Calculated properties

film of α2-Ti$_{3}$Al(0001) on orthorhombic ScAlN$_{2}$(100) [wurtzite (11-20)] / r2SCAN+rVV10 / minimum distance across the interface d$_{min}$ 2.21 Å / interface dipole 0.39 eV
a-Ta$_{0.9}$Al$_{0.1}$O$_{2.4}$/Si interface / r2SCAN with hybrid band edges (remark: a learned potential made the glass; this method failed its lab check) / conduction-edge offset (barrier for electrons) 0.734 eV / valence-edge offset (barrier for holes) 3.897 eV
Cr(110) on Si2N2O(110) (sinoite structure) / r2SCAN+rVV10 (remark: this method failed its lab check) / ideal work of separation 2.44 J m-2 / work of adhesion (lesser of the work of separation and twice the metal surface energy) 2.44 J m-2 / equilibrium wetting angle θ$_{eq}$ 103 deg
Hg$_{0.5}$Zn$_{0.5}$S$_{0.0625}$Se$_{0.9375}$/Zn$_{0.375}$Mg$_{0.625}$Se heterostructure, (001) orientation, at the in-plane lattice constant of InP / HSE06 with spin–orbit coupling / conduction band offset E$_{c}$(Zn$_{0.375}$Mg$_{0.625}$Se) − E$_{c}$(Hg$_{0.5}$Zn$_{0.5}$S$_{0.0625}$Se$_{0.9375}$) 1.296 eV / valence band offset E$_{v}$(Hg$_{0.5}$Zn$_{0.5}$S$_{0.0625}$Se$_{0.9375}$) − E$_{v}$(Zn$_{0.375}$Mg$_{0.625}$Se) 0.737 eV / calculated E$_{g}$(Hg$_{0.5}$Zn$_{0.5}$S$_{0.0625}$Se$_{0.9375}$) 0.876 eV / calculated E$_{g}$(Zn$_{0.375}$Mg$_{0.625}$Se) 2.909 eV
bilayer Sn$_{2}$Bi$_{2}$Se$_{5}$ / r2SCAN+rVV10 (remark: this method failed a lab check: work of separation) / W$_{sep}$ 0.307 J m-2
film of monoclinic MgWO$_{4}$(110) on cubic HfO$_{2}$(110) / r2SCAN+rVV10 / ideal work of separation 2.67 J m-2 / minimum distance across the interface d$_{min}$ 1.99 Å / interface dipole 0.83 eV
film of hexagonal Pd$_{2}$Si(11$\bar{2}$1) on palmierite-type Sr$_{3}$V$_{2}$O$_{8}$(0001) / r2SCAN+rVV10 / minimum distance across the interface d$_{min}$ 1.72 Å / interface dipole 3.53 eV
film of trigonal PtSe$_{2}$(0001) on tetragonal PbTiO$_{3}$(100) / r2SCAN+rVV10 / minimum distance across the interface d$_{min}$ 2.96 Å / interface dipole -0.13 eV
PtAl$_{2}$/InAs(100) interface / r2SCAN with HSE06 band edges (remark: this method failed its lab check) / n-type Schottky barrier height -0.49 eV / p-type Schottky barrier height 0.74 eV
film of orthorhombic BaAg$_{2}$(011) on rhombohedral Ni$_{3}$S$_{2}$(21$\bar{3}$1) / r2SCAN+rVV10 / ideal work of separation 1.38 J m-2 / minimum distance across the interface d$_{min}$ 2.65 Å / contact potential difference (CPD) -3.00 eV
kagome CoSn(10$\bar{1}$0) contact on trigonal ZrS$_{2}$(0001) / r2SCAN+rVV10 with HSE06 band edges (remark: this method failed a lab check: a barrier's change between two metals on one substrate) / n-type Schottky barrier height 0.21 eV / p-type Schottky barrier height 1.46 eV
In$_{0.0625}$Ga$_{0.9375}$N/Al$_{0.5}$Ga$_{0.5}$N heterostructure, (0001) orientation, at the in-plane lattice constant of In$_{0.125}$Al$_{0.875}$N / HSE06 with spin–orbit coupling (remark: this method failed a lab check: barrier for holes) / valence band offset E$_{v}$(In$_{0.0625}$Ga$_{0.9375}$N) − E$_{v}$(Al$_{0.5}$Ga$_{0.5}$N) 0.505 eV
cubic CoSi$_{2}$(110) contact on orthorhombic GeSe(001) / r2SCAN+rVV10 with HSE06 band edges (remark: this method failed a lab check: a barrier's change between two metals on one substrate) / n-type Schottky barrier height 0.76 eV / p-type Schottky barrier height 0.57 eV
cubic InP(110) covered by monoclinic HfSe$_{3}$(10$\bar{1}$) / r2SCAN+rVV10 with HSE06 band edges / valence band offset E$_{v}$(HfSe$_{3}$) − E$_{v}$(InP) 1.42 eV / conduction band offset E$_{c}$(HfSe$_{3}$) − E$_{c}$(InP) 0.87 eV
GaAs/Hg0.5Zn0.5S on GaAs(110) / HSE06 with spin–orbit coupling / valence band offset E$_{v}$(GaAs) − E$_{v}$(Hg$_{0.5}$Zn$_{0.5}$S) 1.021 eV / calculated E$_{g}$(GaAs) 1.304 eV / calculated E$_{g}$(Hg$_{0.5}$Zn$_{0.5}$S) 1.574 eV
La/GaN(10$\bar{1}$0) interface / r2SCAN / γ$_{int}$ -1.02 J m-2
RuZr on an a-SiO$_{2}$ substrate / r2SCAN with HSE06 band edges (remark: a learned potential made the glass; doubtful) / p-type Schottky barrier height 5.495 eV
Nb(110)–TaN-terminated Ta$_{2}$N(11$\bar{2}$1) (ε-Fe2N structure) interface / r2SCAN+rVV10 / ideal work of separation 4.21 J m-2 / work of adhesion (lesser of the work of separation and twice the metal surface energy) 4.21 J m-2 / equilibrium wetting angle θ$_{eq}$ 46 deg / interfacial separation 2.19 Å
Al(001)–GaN(11$\bar{2}$0) (wurtzite structure) interface / r2SCAN+rVV10 with HSE06 band edges / n-type Schottky barrier height 0.90 eV; vs experimental value: Al on GaN: Schottky barrier for electrons 0.8 eV (n-type, chemically cleaned, air-exposed, SXPS)
ZrSi2 on AlN(0001) / r2SCAN / γ$_{int}$ 1.04 J m-2
In$_{0.875}$Ga$_{0.125}$Sb/Zn$_{0.125}$Mg$_{0.875}$Te heterostructure, (110) orientation, at the in-plane lattice constant of In$_{0.875}$Ga$_{0.125}$Sb / HSE06 with spin–orbit coupling (remark: a layer has next to no gap; this method failed a lab check: barrier for electrons) / conduction band offset E$_{c}$(Zn$_{0.125}$Mg$_{0.875}$Te) − E$_{c}$(In$_{0.875}$Ga$_{0.125}$Sb) 1.272 eV
film of antiperovskite Ti$_{3}$AlN(110) on half-Heusler VFeSb(110) / r2SCAN+rVV10 / minimum distance across the interface d$_{min}$ 2.25 Å / interface dipole -0.66 eV
YC$_{2}$/6H-SiC(0001) interface / r2SCAN / γ$_{int}$ 1.61 J m-2
GaAs/In$_{0.3125}$Al$_{0.1875}$Ga$_{0.5}$P heterostructure, (001) orientation, at the in-plane lattice constant of GaAs / HSE06 with spin–orbit coupling / conduction band offset E$_{c}$(In$_{0.3125}$Al$_{0.1875}$Ga$_{0.5}$P) − E$_{c}$(GaAs) 0.250 eV / valence band offset E$_{v}$(GaAs) − E$_{v}$(In$_{0.3125}$Al$_{0.1875}$Ga$_{0.5}$P) 0.530 eV / calculated E$_{g}$(GaAs) 1.304 eV / calculated E$_{g}$(In$_{0.3125}$Al$_{0.1875}$Ga$_{0.5}$P) 2.084 eV